MACE-MPA-0+D3(BJ) (machine-learned potential) run on BiSbSeTe2 (space group R3m) finished: C44 = 24.99 GPa, ν_H = 0.281
PBE run on Cs2PtH6 (space group Fm-3m), Fe substituting for Pt, 1 in 4 finished: net magnetic moment of the simulation cell (spin only) = 1.999 μB, largest on-site spin moment = 2.115 μB
LAK run on InAlN2 (space group R3m), (11-20) slab, 9.9 Å slab finished: ionization potential = 5.33 eV
HSE06+D3(BJ) run on BiSb3O2S4, two-dimensional (2D) nanosheet (remark: doubtful: it includes the strain energy of another functional's geometry) finished: ΔE_mix vs. isostructural 2D Sb2OS2 and 2D Bi2OS2 = 25.13 meV per atom
PBE run on CoPtAuCu (space group Pmm2), (110) slab, 4.4 Å slab finished: DOS within ~0.2 eV of E_F = 0.945 states/eV per atom, spin polarization around the Fermi energy = -64.75 %, largest on-site spin moment = 2.034 μB
r2SCAN run on CuSn4 (space group Ccce) finished: formation energy = 0.13 eV/atom
PBE run on fluorite-type NiSi2, Co incorporated on the Ni sublattice (Co_Ni), site fraction 1/8 finished: DOS within ~0.4 eV of E_F = 0.257 states/eV per atom
PBE+D4 run on Na6Cl5I (space group Cmmm), neutral Na vacancy (V_Na) (site 1 of 4), 24-atom simulation cell, with respect to the elemental phases (remark: doubtful: it includes the strain energy of another functional's geometry) finished: E_f = 3.94 eV
PBEsol run on GaAl4 (space group C2/m), (001) surface, 6.1 Å film finished: E_surf = 1.06 J/m²
r2SCAN run on ThFeB4 (space group Cmmm) finished: DOS within ~0.4 eV of E_F = 0.307 states/eV per atom, spin polarization around the Fermi energy = 16.32 %, largest on-site spin moment = 2.155 μB
WC run on MnZnO2 (space group P-6m2), (11-20) slab, 5.3 Å slab (remark: not the ground state) finished: DOS within ~0.2 eV of E_F = 0.173 states/eV per atom, spin polarization around the Fermi energy = 68.40 %, largest on-site spin moment = 4.565 μB
PBEsol run on Lu4Pt2CoNiSb4 (space group R3m) finished: formation energy = -1.01 eV/atom
r2SCAN run on Hf2GeSiTe2 (space group P-4m2), neutral O interstitial defect (O_i), 24-atom simulation cell, with respect to the elemental phases (remark: doubtful: it relaxed to a cell whose proportions differ from the given one's by over 8%) finished: E_f = -2.55 eV
r2SCAN run on In2AlSb2As (space group Imm2), (010) slab, 13.3 Å slab finished: ionization potential = 4.81 eV
PBEsol run on Ge2Bi2Se5 (space group Cm) finished: electron band mass = 0.13 m₀
PBE run on HfTiSi4 (space group Amm2) finished: cell parameter a = 3.617 Å, unit cell dimension b = 3.613 Å, lattice parameter c = 14.13 Å, mass density = 6.093 g/cm3, average nearest-neighbor distance ⟨d_NN⟩ = 2.537 Å, closest atom–atom distance = 2.408 Å
PBE run on ScIn2AlN4 (space group Cmmm) finished: electron band mass = 0.13 m₀
HSE06 run on Ti3N2O3 (space group Cm) finished: theoretical largest eigenvalue gap in the neighborhood of the Fermi level = 2.840 eV, theoretical gap between the highest occupied and lowest unoccupied levels = 2.840 eV
GFN1-xTB (tight binding) run on B2PN, two-dimensional (2D) nanosheet (remark: doubtful: the cell and its end members may not have kept one structure) finished: ΔE_mix vs. isostructural 2D BN and 2D BP = 374.7 meV per atom
LAK run on GeSi5N8 (space group Pm), neutral Ar interstitial, 28-atom cell, from the pure elements (remark: doubtful: it includes the strain energy of another functional's geometry) finished: E_f = 3.57 eV
PET-OMat-S (machine-learned potential) run on RbC8 (space group P6/mmm), (10-10) surface, 17.2 Å film finished: E_surf = 2.38 J/m²
PBE+D3(BJ) run on Pt5S2Se8 (space group P-3m1), Sb incorporated on the Se sublattice (Sb_Se) (site 2 of 4), 12.5% Sb doping finished: DOS within ~0.4 eV of E_F = 0.283 states/eV per atom
PBEsol run on K2BaSnO4 (space group P-1) finished: atomic volume = 17.3 Å³ per atom
MACE-MPA-0 (machine-learned potential) run on Pb4SnS2Te3 (space group R-3m), (11-20) slab, 8.8 Å slab finished: E_surf = 0.15 J/m²